Calculated properties

We ran r2SCAN + spin-orbit coupling on K2Ge3Br8 (space group #12) and found that its valence-band spin splitting is 0.00 meV, its valence-band spin-splitting constant is 0.00 eV Å, its CB spin splitting is 0.00 meV and its coefficient α of the linear-in-k spin splitting in the conduction band is 0.00 eV Å.
When HfVInC (space group P-6m2) is calculated with r2SCAN, the density of states at the Fermi energy including spin-orbit interaction is 0.33 per eV per atom.
We ran r2SCAN on Mn5Rh (space group #38) and found that its DOS at EF is 0.63 per eV per atom.
We ran r2SCAN on Co13Zn3 (space group #38) and found that its Co 3d projected DOS at the Fermi level (states/eV per Co atom) is 0.75 and its Zn 3d projected DOS at the Fermi level (states/eV per Zn atom) is 0.016.
When NaMnCl3 (space group R-3) is calculated with r2SCAN+U, the Mn 3d orbital occupancy per atom is 5.2, the centroid of the occupied Mn 3d PDOS (E_VBM = 0) is -2.67 eV, the Cl 3p orbital occupancy per atom is 5.7 and the centroid of the occupied Cl 3p PDOS (E_VBM = 0) is -2.19 eV.
We ran r2SCAN on Ru3Pt2 (space group #12) and found that its formation energy is 0.03 eV per atom.
When Sc4Pd3Sn (space group #166) is calculated with r2SCAN, the hyperbolic window width is 0.00 eV and the avg. Im ε_inter for λ from 800 to 2500 nm is 28.
When CaMg5Zn2 (space group Immm) is calculated with r2SCAN, the magnitude of CQ(Zn) is 10.3 MHz and the frequency of the uppermost Zn NQR line is 3.07 MHz.
When Ce2NpN2Se2 (space group C2/m) is calculated with r2SCAN, the Np 5f orbital occupancy per atom is 4.1, the occupied Np 5f band centre relative to EF is -1.29 eV, the N 2p orbital occupancy per atom is 3.7, the occupied N 2p band centre relative to EF is -3.45 eV, the Se 4p orbital occupancy per atom is 4.6 and the occupied Se 4p band centre relative to EF is -3.56 eV.
When HgZnSe2 (space group Pmn21) is calculated with r2SCAN+rVV10, the formation energy is -0.51 eV per atom.
When Cs2KNp3O12 (space group R-3m) is calculated with r2SCAN + spin-orbit coupling, the valence-band spin splitting is 0.00 meV, the valence-band spin-splitting constant is 0.00 eV Å, the CB spin splitting is 0.00 meV and the coefficient α of the linear-in-k spin splitting in the conduction band is 0.00 eV Å.
We ran r2SCAN+rVV10 on HgSc2Se4 (space group #227) and found that its main component Vzz of the EFG tensor at Hg is 0.00 ×10²¹ V/m², its main component Vzz of the EFG tensor at Sc is -0.084 ×10²¹ V/m², its Sc quadrupolar asymmetry parameter ηQ is 0.00, its magnitude of CQ(Sc) is 0.449 MHz, its frequency of the uppermost Sc NQR line is 0.096 MHz and its main component Vzz of the EFG tensor at Se is 16.0 ×10²¹ V/m².
We ran r2SCAN+rVV10 on Tl2AuInBr6 (space group P1) and found that its main component Vzz of the EFG tensor at In is 5.80 ×10²¹ V/m², its In quadrupolar asymmetry parameter ηQ is 0.67, its magnitude of CQ(In) is 108 MHz and its frequency of the uppermost In NQR line is 17.4 MHz.
When KTlTiO3 (space group C2/c) is calculated with r2SCAN + spin-orbit coupling, the valence-band spin splitting is 0.00 meV, the valence-band spin-splitting constant is 0.00 eV Å, the CB spin splitting is 0.00 meV and the coefficient α of the linear-in-k spin splitting in the conduction band is 0.00 eV Å.
We ran r2SCAN on Zr4NbC4 (space group #87) and found that its atomic volume is 14.1 Å^3/atom.
We ran r2SCAN+rVV10 on C13H19NO4S (space group #4) and found that its conduction-band effective mass is 24.00 mₑ.
We ran r2SCAN on Mg4Ir2GaSi (space group #187) and found that its reflectance at a wavelength of 450 nm is 48 %, its reflectance at a wavelength of 550 nm is 52 %, its reflectance at a wavelength of 633 nm is 49 % and its reflectance at a wavelength of 650 nm is 48 %.
We ran r2SCAN on Y3Rh9Sn3Ge2 (space group #189) and found that its main component Vzz of the EFG tensor at Y is 2.12 ×10²¹ V/m², its Y quadrupolar asymmetry parameter ηQ is 0.06, its main component Vzz of the EFG tensor at Sn is 2.82 ×10²¹ V/m², its Sn quadrupolar asymmetry parameter ηQ is 0.35, its main component Vzz of the EFG tensor at Ge is -4.41 ×10²¹ V/m² and its Ge quadrupolar asymmetry parameter ηQ is 0.00.
We ran r2SCAN+rVV10 on CsCeSnSe3 (space group #11) and found that its abs(m_spin) on Ce (SOC) is 0.99 Bohr magnetons and its total ms (with SOC) is 0.99 μB per formula unit.
We ran r2SCAN on HfZrCuIn (space group #99) and found that its shear elastic modulus is 42.4 GPa, its Young's modulus is 113 GPa, its lateral contraction ratio ν is 0.34, its mass density is 9.69 g/cm^3, its bulk modulus (K) is 115 GPa and its universal anisotropy index (5G_V/GR + KV/KR − 6) is 0.52.
When BaMn2Al9 (space group #191) is calculated with r2SCAN, the DOS at EF is 0.26 per eV per atom.
We ran r2SCAN on Hf4CNS2 (space group #164) and found that its S 3p orbital occupancy per atom is 4.5 and its occupied S 3p band centre relative to EF is -5.97 eV.
We ran r2SCAN on Sr2Pt4GaSn3 (space group #115) and found that its magnitude of CQ(Ga) is 5.43 MHz and its frequency of the uppermost Ga NQR line is 2.72 MHz.
We ran r2SCAN on Pd2NiGa (space group #69) and found that its total magnetic moment per atom is 0.00 μB/atom.
When ordered Na0.5Li0.5CuF4 (space group #97) is calculated with r2SCAN, the hole effective mass in the ab plane is 4.7 mₑ and the c-axis hole effective mass is 10 mₑ.
When Y6MgNi2 (space group #71) is calculated with r2SCAN, the calculated bandgap energy is 0.00 eV.
When WPd6Al (space group #123) is calculated with r2SCAN, the reflectance at a wavelength of 450 nm is 64 %, the reflectance at a wavelength of 550 nm is 67 %, the reflectance at a wavelength of 633 nm is 61 % and the reflectance at a wavelength of 650 nm is 61 %.
We ran r2SCAN on CsCeO(AsO4) (space group C2/c) and found that its As 4s orbital occupancy per atom is 0.6, its centroid of the occupied As 4s PDOS (E_VBM = 0) is -7.82 eV, its As 4p orbital occupancy per atom is 1.2, its centroid of the occupied As 4p PDOS (E_VBM = 0) is -4.17 eV, its O 2p orbital occupancy per atom is 4.9 and its centroid of the occupied O 2p PDOS (E_VBM = 0) is -1.76 eV.
We ran r2SCAN on CaBe2P2 (space group #164) and found that its shear elastic modulus is 65.5 GPa, its Young's modulus is 156 GPa, its lateral contraction ratio ν is 0.19, its mass density is 2.49 g/cm^3, its bulk modulus (K) is 85.2 GPa and its universal anisotropy index (5G_V/GR + KV/KR − 6) is 0.33.
When PbCuOsO5 (space group #15) is calculated with r2SCAN+U, the bulk resistivity times mean free path along the axis where the product is largest is 915 ×10⁻¹⁶ Ω m².
We ran r2SCAN on BaNbF6 (space group #2) and found that its elastic stiffness C11 is 58.7 GPa, its elastic stiffness C12 is 34.5 GPa, its elastic stiffness C13 is 31.2 GPa, its elastic stiffness C22 is 69.3 GPa, its elastic stiffness C23 is 30.7 GPa and its elastic stiffness C33 is 57.5 GPa.
We ran r2SCAN on Ni2Zn (space group C2/m) and found that its shortest Ni–Zn distance is 2.45 Å and its closest Ni–Ni contact distance is 2.46 Å.